Simulation summary

| Compound | Space group | Case | Method | Remark | Result |
|---|---|---|---|---|---|
| (101̄0) hexagonal Y₃RhGa₃Sn₂ surface | P6̄2m | film thickness 6.2 Å | hybrid DFT (HSE06) | doubtful | N(E) within ~0.2 eV of E_F 0.474 states/eV per atom |
| Hf₂Pd₂Au | - | (001)-oriented film, slab thickness of about 10 Å, indexed in the ordered cell, Au atoms nearest the surface replaced with Ni | DFT (r2SCAN) | - | N(E) within ~0.2 eV of E_F 0.601 states/eV per atom |
| (112̄0) hexagonal close-packed Sn surface | - | film thickness 10.1 Å | DFT (r2SCAN) | doubtful | N(E) within ~0.2 eV of E_F 0.544 states/eV per atom |
| (101̄0) hexagonal CaAuAl surface | P6̄2m | film thickness 6.2 Å | DFT (r2SCAN) | doubtful | N(E) within ~0.2 eV of E_F 0.461 states/eV per atom |
| (1 1 0) tetragonal HfPd₄Zn₅ surface | P4/mmm | film thickness 8.7 Å | hybrid DFT (HSE06) | - | N(E) within ~0.2 eV of E_F 0.412 states/eV per atom |
| (0 1 0) orthorhombic Y₂IrSi surface | Amm2 | film thickness 8.3 Å | r2SCAN+D3(BJ)-ATM+SOC | - | N(E) within ~0.2 eV of E_F 0.726 states/eV per atom |
| (0 1 0) monoclinic ZrCoSi surface | P2₁/m | film thickness 3.8 Å | DFT (LDA) | - | N(E) within ~0.2 eV of E_F 0.755 states/eV per atom |
| (1 1 0) cubic YAgCuIn surface | F4̄3m | film thickness 9.5 Å | DFT-PBEsol | - | N(E) within ~0.2 eV of E_F 0.577 states/eV per atom |
| (112̄0) rhombohedral Y₅P₄Sb surface | R3̄m | film thickness 8.0 Å | BEEF-vdW | - | N(E) within ~0.2 eV of E_F 0.163 states/eV per atom |
| VIr2Al8 | Immm | (001) surface, 5.5 Å film | DFT (r2SCAN) | - | N(E) within ~0.2 eV of E_F 0.606 states/eV per atom |
| Mo₂GaC | - | (101̄0)-oriented film, ca. 8 Å thick | DFT-PBEsol | - | N(E) within ~0.2 eV of E_F 0.820 states/eV per atom |
| La2Ni3Si2 | C2/m | - | WC | - | N(E) within ~0.2 eV of E_F 0.730 states/eV per atom |
| (1 0 0) tetragonal PdCu₃ surface | I4/mmm | film thickness 9.2 Å | TM | - | N(E) within ~0.2 eV of E_F 0.300 states/eV per atom |
| (1 0 0) tetragonal Np₂Ni₂In surface | P4/mbm | film thickness 10.5 Å | DFT (r2SCAN) | not the ground state | N(E) within ~0.2 eV of E_F 0.962 states/eV per atom; spin polarization near E_F 38.61 %; maximum spin magnetic moment on a single atom 3.974 μB |
| (1 0 0) orthorhombic Cu₂ZnAl₂ surface | Pmmn | film thickness 4.1 Å | hybrid DFT (HSE06) | doubtful | N(E) within ~0.2 eV of E_F 0.355 states/eV per atom |
| Fe₂Co₃Ni₂ | - | (100)-oriented film, ~8 Å thick, indexed on the ordered crystal's axes | N12 | - | N(E) within ~0.2 eV of E_F 1.057 states/eV per atom; spin polarization near E_F -66.67 %; maximum spin magnetic moment on a single atom 2.821 μB |
| (101̄1) rhombohedral Ti₂Cr₂C₃ surface | R3̄m | film thickness 7.6 Å | DFT-PBEsol | - | N(E) within ~0.2 eV of E_F 0.779 states/eV per atom; spin polarization near E_F 6.86 %; maximum spin magnetic moment on a single atom 0.839 μB |
| (1 1 0) tetragonal V₄Pt₅Au surface | P4/mmm | film thickness 7.6 Å | DFT (LDA) | - | N(E) within ~0.2 eV of E_F 1.267 states/eV per atom |
| Sr2MgRhO6 | I4/m | (100) surface, 8.3 Å film | DFT-PBEsol | not the ground state; doubtful | N(E) within ~0.2 eV of E_F 0.501 states/eV per atom; spin polarization near E_F -16.87 %; maximum spin magnetic moment on a single atom 0.990 μB |
| (1 0 0) tetragonal Ba₂As surface | I4/mmm | film thickness 4.9 Å | DFT-PBEsol | - | N(E) within ~0.2 eV of E_F 1.565 states/eV per atom |
| (1 0 0) tetragonal Hf₄Fe surface | I4/m | film thickness 7.7 Å | DFT (r2SCAN) | - | N(E) within ~0.2 eV of E_F 0.896 states/eV per atom; spin polarization near E_F 13.25 %; maximum spin magnetic moment on a single atom 1.262 μB |
| tetragonal Pt | I4/mmm | - | OFR2 | - | N(E) within ~0.2 eV of E_F 1.136 states/eV per atom; mean Fermi speed 6.499 10⁵ m/s |
| YbIr | - | (110)-oriented film, thickness ≈ 12 Å, Co substituted for the outermost Ir | MS-B86bl | 4f moments left out | N(E) within ~0.2 eV of E_F 0.632 states/eV per atom; spin polarization near E_F -36.46 %; maximum spin magnetic moment on a single atom 1.939 μB |
| (1 1 0) monoclinic TiNbSi₄ surface | C2/m | film thickness 10.2 Å | MS-PBEl | - | N(E) within ~0.2 eV of E_F 0.415 states/eV per atom |